Compound & Case & Functional & Remark & Frozen-geometry removal energy E_rem of neutral HfCl2 [eV] \\
\hline
OH-covered amorphous HfO2 (6.7 nm⁻²) whose OH was then replaced by Cl at 3.3 nm⁻² & recoil ejection of HfCl2 from the surface, kick along the outward normal to the group HfCl2 as a whole with ligands that it shared with its neighbours, which has 5 Hf-O and 2 Cl-Hf bonds to the surface and whose Hf lies 3.39 Å below the highest atom, 1.19 nm² cell at 0 K & r²SCAN & not checked against measurements; a learned potential made the glass & 20.48 \\